At the DFT-r2SCAN level, the (10-10) surface of delafossite CuGaO2 [R-3m] (5.1 Å film) shows a surface energy σ of 1.47 J m⁻².
According to DFT-r2SCAN, the Rb2Au2SeTe(010) surface [Amm2] (14.0 Å film) (remark: doubtful: the cells may differ in a second way, such as a distortion that only some of them made, so their differences needn't come from the stated change) has a surface energy σ of 0.15 J m⁻².
At the SevenNet-0 (machine-learned potential) level, the zinc-blende beryllium oxide(110) surface (10.8 Å film) shows a surface energy σ of 1.31 J m⁻².
At the HSE03 level, the (110) surface of Y4ScAg5 [P4/mmm] (5.0 Å film) (remark: doubtful: it includes the strain energy of another functional's geometry) shows a surface energy σ of 1.04 J m⁻².
According to PET-MAD-S 1.6 (machine-learned potential), the (110) surface of Y5RhAu4 [P4/mmm] (7.5 Å film) has a surface energy σ of 1.09 J m⁻².
At the DFT-PBEsol level, the FeCuO3(0001) surface [R-3] (18.2 Å film) (remark: not the ground state) shows a surface energy σ of 0.52 J m⁻².
According to r2SCAN+SOC, the TaPt4(100) surface [I4/m] (12.5 Å film) (remark: doubtful: it includes the strain energy of another functional's geometry) has a surface energy σ of 2.42 J m⁻².
At the DFT-PBEsol level, the (101) surface of Sm2Ti2O5S2 [I4/mmm] (11.2 Å film) shows a surface energy σ of 0.88 J m⁻².
According to DFT-HSE06, the Nb5In2(001) surface [C2/m] (14.7 Å film) (remark: doubtful: it includes the strain energy of another functional's geometry) has a surface energy σ of 2.20 J m⁻².
According to EAM (force field), the (110) surface of TaPd2Cu [P4/mmm] (10.0 Å film) has a surface energy σ of 1.60 J m⁻².
According to HSEsol+SOC, the ScZrIn(10-10) surface [P63/mmc] (13.0 Å film) (remark: doubtful: it includes the strain energy of another functional's geometry) has a surface energy σ of 1.59 J m⁻².
According to r2SCAN+D3(BJ), the Mo4AlS8(001) surface [I-4m2] (4.8 Å film) (remark: doubtful: it includes the strain energy of another functional's geometry) has a surface energy σ of 0.70 J m⁻².
According to MACE-MPA-0 (machine-learned potential), the (110) surface of YbPb [P4/mmm] (7.5 Å film) has a surface energy σ of 0.60 J m⁻².
At the DFT-r2SCAN level, the VCo2NiSi5(11-20) surface [P3m1] (3.8 Å film) shows a surface energy σ of 2.05 J m⁻².
According to DFT-r2SCAN, the (11-20) surface of LiAgC2 [P-6m2] (3.8 Å film) has a surface energy σ of 0.31 J m⁻².
According to BEEF-vdW, the CaRuNiSi2(100) surface [I-4m2] (4.0 Å film) (remark: doubtful: it includes the strain energy of another functional's geometry) has a surface energy σ of 1.65 J m⁻².
At the DFT-r2SCAN level, the CaTiIr2Ge(100) surface [I-4m2] (8.1 Å film) shows a surface energy σ of 1.47 J m⁻².
At the mBEEF level, the NpPd2Ge2(100) surface [I4/mmm] (8.2 Å film) (remark: doubtful: it includes the strain energy of another functional's geometry) shows a surface energy σ of 1.27 J m⁻².
According to HISS, the Cu2Sn3(0001) surface [R-3c] (7.9 Å film) (remark: doubtful: it includes the strain energy of another functional's geometry) has a surface energy σ of 0.88 J m⁻².
At the DFT-r2SCAN level, the (010) surface of Sn4OF6 [P212121] (10.7 Å film) shows a surface energy σ of 0.13 J m⁻².
At the DFT-HSE06 level, the Hf2NbCN2(110) surface [I4mm] (4.5 Å film) (remark: doubtful: it includes the strain energy of another functional's geometry) shows a surface energy σ of 1.61 J m⁻².
According to PET-OMAD-S (machine-learned potential), the (11-20) surface of Ca4Se3 [R-3m] (10.3 Å film) has a surface energy σ of 0.67 J m⁻².
According to r2SCAN+SOC, the Ta10Nb(001) surface [C2/m] (21.3 Å film) (remark: doubtful: it includes the strain energy of another functional's geometry) has a surface energy σ of 2.86 J m⁻².
According to DFT-PBEsol, the gadolinium ditelluride(100) surface [P4/nmm] (6.6 Å film) has a surface energy σ of 0.75 J m⁻².
According to DFT-PBEsol, the (010) surface of Pb5Sn2Se7 [C2/m] (13.4 Å film) has a surface energy σ of 0.33 J m⁻².
According to PET-OMat-S (machine-learned potential), the BaCoRhGe2(100) surface [I-4m2] (4.1 Å film) has a surface energy σ of 1.01 J m⁻².
At the BEEF-vdW level, the IrRhPd(10-10) surface [P-3m1] (9.4 Å film) (remark: doubtful: it includes the strain energy of another functional's geometry) shows a surface energy σ of 2.15 J m⁻².
According to PET-MAD-S 1.6 (machine-learned potential), the (111) surface of RhPt3 [Pm-3m] (9.0 Å film) has a surface energy σ of 1.80 J m⁻².
At the SOGGA level, the strontium nickelate(10-10) surface [P63mc] (9.3 Å film) (remark: doubtful: it includes the strain energy of another functional's geometry) shows a surface energy σ of 0.65 J m⁻².
According to DFT-r2SCAN, the ScZrCoSi2(010) surface [C2/m] (7.7 Å film) has a surface energy σ of 2.39 J m⁻².
At the DFT-PBEsol level, the (11-20) surface of CsCaSbCl6 [P312] (14.0 Å film) shows a surface energy σ of 0.19 J m⁻².
According to r2SCAN+rVV10, the LaPbSbO6(11-20) surface [P312] (5.5 Å film) (remark: doubtful: it includes the strain energy of another functional's geometry) has a surface energy σ of 1.23 J m⁻².